DFT results

Q: What does PBEsol give for the neutral V(Ga) defect in Pt5GaP in P4/mmm (28-atom supercell)?
A: The mean density of states in a window of roughly ±0.4 eV centred on EF is 0.423 states/eV per atom.

Q: What does r²SCAN give for the neutral V(Rh) defect (site 2 of 3) in La2Rh4AuAs3 in P-4m2 (30-atom supercell)?
A: The mean density of states in a window of roughly ±0.4 eV centred on EF is 0.542 states/eV per atom.

Q: What does r²SCAN give for the MoRh2Al (110) surface in P4/mmm (7.9-Å-thick slab)?
A: The WF is 4.68 eV.

Q: What does r²SCAN give for a two-dimensional (2D) nanosheet of Pt3S2TeSe3?
A: The ΔE_mix vs. isostructural 2D Pt3S2Se4 and 2D Pt3S2Te4 is 6.168 meV per atom.

Task: estimate the LDA result for a neutral H interstitial in WCr4 in I4/m (25-atom cell, W-rich) (remark: doubtful: it includes the strain energy of another functional's geometry).
Answer: formation energy E_f 0.02 eV

Task: estimate the HISS result for a thin (010)-oriented layer of CaAgGe2 (≈8-Å-thick layer with the outermost Ag substituted by Cu, indices in the ordered crystal's lattice basis).
Answer: mean density of states in a window of roughly ±0.2 eV centred on EF 0.422 states/eV per atom

Q: What does LDA give for Y2TeS in P63/mmc?
A: The mean density of states in a window of roughly ±0.2 eV centred on EF is 0.282 states/eV per atom.

Q: What does r²SCAN give for the Ba2NF (10-10) surface in R-3m (10.2-Å-thick slab)?
A: The surface energy γ is 0.78 J/m2.

Q: What does r2SCAN+D3(BJ)-ATM give for the neutral Zn(Ge) defect in Cu9Zn2Ge in P4/mmm (48-atom supercell)?
A: The mean density of states in a window of roughly ±0.4 eV centred on EF is 0.287 states/eV per atom.

Task: estimate the r2SCAN+rVV10 result for the LuCoH3 (100) surface in Cmcm (7.1-Å-thick slab).
Answer: electron affinity (EA) 3.07 eV

Q: What does LDA give for Ba2LiAg3In2Ge2 in Pmm2 (remark: doubtful: it includes the strain energy of another functional's geometry)?
A: The formation energy referenced to the P-4m2 phases of Ba2LiAg3In4 and Ba2LiAg3Ge4 is 4.217 meV per atom.

Q: What does LDA give for a two-dimensional (2D) nanosheet of In3Ga3SSe5 in Cm (1L)?
A: The electron affinity (EA) is 4.49 eV.

Task: estimate the PBEsol result for the Ge(Ga) defect in Y5Cu4Ga in P4/mmm (substitution level 1/4).
Answer: mean density of states in a window of roughly ±0.4 eV centred on EF 0.742 states/eV per atom

Q: What does MACE-MPA-0 (machine-learned potential) give for the neutral Sc(i) defect in ScCu6O8 in Fm-3m (30-site supercell, all Δμ = 0 relative to the elemental phases)?
A: The formation energy E_f is -3.59 eV.

Q: What does SevenNet-l3i5 (machine-learned potential) give for CsInF3 in R-3?
A: The formation energy is -2.57 eV per atom.

Q: What does PBEsol give for a neutral Ag vacancy (next to 10 Ag and 2 Al) in Ag7Al in C2/m (32-atom cell)?
A: The mean density of states in a window of roughly ±0.4 eV centred on EF is 0.289 states/eV per atom.